Calculated properties

gaseous NbCl2⁺, triplet, cation of: niobium dichloride
functional: ωB97X-D3(BJ)
Nb-Cl distance (center to ligand): 2.195 Å
Cl-Nb-Cl angle: 121 degrees

TS for gas-phase protolytic ligand exchange between NbCl5 and (CH3)2NNH2 forming Nb(CH3N(CH3)NH)Cl4 with release of HCl, on the singlet potential energy surface
functional: ωB97X-D3(BJ)
Nb-Cl distance (breaking bond): 2.74 Å
Nb-Cl Mayer bond order (breaking bond): 0.52
H-N distance (breaking bond): 1.35 Å
H-N Mayer bond order (breaking bond): 0.29
Nb-N distance (forming bond): 2.11 Å
Nb-N Mayer bond order (forming bond): 1.16

insertion reaction Nb(CH3)3Cl2 + SiH2 → Nb(SiH2Cl)(CH3)3Cl in the gas phase
functional: ωB97X-D3(BJ)
Nb-Cl distance (reacting bond in the first reactant): 2.32 Å
Nb-Cl Mayer bond order (reacting bond in the first reactant): 1.15
Hirshfeld charge on the Nb in the first reactant: 0.79 e

reactant-side complex (gas-phase insertion, NbCl5 + SiH2 → Nb(SiH2Cl)Cl4), spin multiplicity 1
functional: ωB97X-D3(BJ)
Nb-Cl distance (bond that the reaction breaks): 2.52 Å
Nb-Cl Mayer bond order (bond that the reaction breaks): 0.59
Nb-Si distance (bond that the reaction forms): 3.14 Å
Nb-Si Mayer bond order (bond that the reaction forms): 0.29
Si-Cl distance (bond that the reaction forms): 2.26 Å
Si-Cl Mayer bond order (bond that the reaction forms): 0.69

gaseous NbCl⁺, quartet, cation of: niobium monochloride
functional: ωB97X-D3(BJ)
Nb-Cl distance: 2.184 Å

precursor complex in the gas-phase ligand metathesis of Nb(CH3)3Cl2 with AlH3 giving NbH(CH3)3Cl and AlH2Cl, spin multiplicity 1
functional: ωB97X-D3(BJ)
Nb-Cl distance (bond that the reaction breaks): 2.31 Å
Nb-Cl Mayer bond order (bond that the reaction breaks): 1.12
Al-H distance (bond that the reaction breaks): 1.69 Å
Al-H Mayer bond order (bond that the reaction breaks): 0.43
Nb-H distance (bond that the reaction forms): 1.87 Å
Nb-H Mayer bond order (bond that the reaction forms): 0.49